Calculated properties

With HSE06 on r²SCAN geometries, we obtain for an O atom (bonded to 1 In, 1 Ga and 1 Zn; 3.54 Å from the defect) at interstitial H (charge +1; as a hydroxyl; nearest metals Zn at 2.5 Å, Zn at 2.6 Å, Zn at 2.6 Å, In at 2.7 Å and In at 3.2 Å) in low-density amorphous InGaZnO4 (5.24 g/cm³) (remark: such values missed their lab check; a learned potential made the glass; includes a lasting rearrangement of the glass) a NQCC C_Q for ¹⁷O of 4.42 MHz.